First-principles data

We ran r²SCAN on an unrelaxed geometry taken from a crystal on gaseous Zr(C13H19)(C7H7) (C13H19 has SMILES C=C(C)[CH-]C1=CCC2CC1C2(C)C, C7H7 has SMILES C1=CC=C[CH-]C=C1) (from the crystal with space group P212121, 4 formula units per primitive cell) and found that its energy of the S = 1 state relative to the S = 0 state is 186 kJ/mol.
When gaseous Mn(CO)4(NO) (from the crystal with space group C2/c, 2 formula units per primitive cell) is calculated with r²SCAN on an unrelaxed geometry taken from a crystal (remark: the crystal's bond lengths may be wrong, to judge by measurements), the energy of the S = 1 state relative to the S = 0 state is 162 kJ/mol and the energy of the S = 2 state relative to the S = 0 state is 392 kJ/mol.
We ran r²SCAN on an unrelaxed geometry taken from a crystal on gaseous Ti2(C10H15N)2(NMe2)4 (C10H15N has SMILES [N-2]C12CC3CC(CC(C3)C1)C2) (from the crystal with space group P21/c, 2 formula units per primitive cell) and found that its energy of the S = 1 state relative to the S = 0 state is 220 kJ/mol, its energy of the S = 2 state relative to the S = 0 state is 541 kJ/mol and its energy of the S = 3 state relative to the S = 0 state is 897 kJ/mol.
We ran r²SCAN on an unrelaxed geometry taken from a crystal on gaseous Ti(C14H25N2)2(NMe2)2 (C14H25N2 has SMILES CC(=NC1CCCCC1)[N-]C1CCCCC1) (from the crystal with space group P21, 2 formula units per primitive cell) and found that its energy of the S = 1 state relative to the S = 0 state is 196 kJ/mol.
When gaseous Co(C14H24N2)(C5H5) (C14H24N2 has SMILES C(C=NC1CCCCC1)=NC1CCCCC1) (from the crystal with space group P-1, 2 formula units per primitive cell) is calculated with r²SCAN on an unrelaxed geometry taken from a crystal, the energy of the S = 1 state relative to the S = 0 state is 85 kJ/mol and the energy of the S = 2 state relative to the S = 0 state is 182 kJ/mol.
When gaseous Ti(C12H20N)(C7H7) (C12H20N has SMILES CC(C)(C)c1ccc(C(C)(C)C)[n-]1, C7H7 has SMILES C1=CC=C[CH-]C=C1) (from the crystal with space group P21/c, 4 formula units per primitive cell, hypothetical packing copied from the Zr analogue) is calculated with r²SCAN on geometries relaxed in each spin, the energy of the S = 1 state relative to the S = 0 state is 99 kJ/mol.
We ran r²SCAN on an unrelaxed geometry taken from a crystal on gaseous Mo(iPr-guan)(C3H7N)Cl3 (C3H7N has SMILES CC(C)[N-2]) (from the crystal with space group P-1, 2 formula units per primitive cell, hypothetical packing copied from the W analogue, an ordered model of a disordered crystal) and found that its energy of the S = 1 state relative to the S = 0 state is 154 kJ/mol.
When gaseous Ti(C9H18N2O)2 (C9H18N2O has SMILES CC1(C)C[N-]CCOCC[N-]C1) (from the crystal with space group P21/c, 4 formula units per primitive cell, hypothetical packing copied from the Zr analogue) is calculated with r²SCAN on an unrelaxed geometry taken from a crystal, the energy of the S = 1 state relative to the S = 0 state is 161 kJ/mol.
We ran r²SCAN on an unrelaxed geometry taken from a crystal on gaseous Nb(C8H9S)5 (C8H9S has SMILES Cc1cccc(C)c1[S-]) (from the crystal with space group P-1, 2 formula units per primitive cell) and found that its energy of the S = 1 state relative to the S = 0 state is 160 kJ/mol.
When gaseous Ti(C5H4SiMe3)(C7H7) (C5H4SiMe3 has SMILES C[Si](C)(C)c1cc[cH-]c1, C7H7 has SMILES C1=CC=C[CH-]C=C1) (from the crystal with space group P21/c, 4 formula units per primitive cell, hypothetical packing copied from the Zr analogue) is calculated with r²SCAN on geometries relaxed in each spin, the energy of the S = 1 state relative to the S = 0 state is 102 kJ/mol.
When gaseous Nb(acac)(OEt)4 (from the crystal with space group P21/c, 4 formula units per primitive cell, hypothetical packing copied from the Ta analogue) is calculated with r²SCAN on an unrelaxed geometry taken from a crystal, the energy of the S = 1 state relative to the S = 0 state is 224 kJ/mol.
When gaseous Rh(hfac)(C2H4)2 (from the crystal with space group Pnma, 4 formula units per primitive cell) is calculated with r²SCAN on an unrelaxed geometry taken from a crystal, the energy of the S = 1 state relative to the S = 0 state is 246 kJ/mol.
When gaseous Mo(iPr-amd)(C5Me5)(NtBu) (from the crystal with space group P212121, 4 formula units per primitive cell) is calculated with r²SCAN on an unrelaxed geometry taken from a crystal, the energy of the S = 1 state relative to the S = 0 state is 170 kJ/mol.
We ran r²SCAN on an unrelaxed geometry taken from a crystal on gaseous Ni(S2CNEt2)2 (from the crystal with space group P21/c, 2 formula units per primitive cell) and found that its energy of the S = 1 state relative to the S = 0 state is 99 kJ/mol.